DFT-HSE06 run on Ti₂ZrScP₂ [No. 107], neutral Tiᵢ center, 30-atom supercell finished: density of states within about 0.4 eV of the Fermi energy = 0.557 states/eV per atom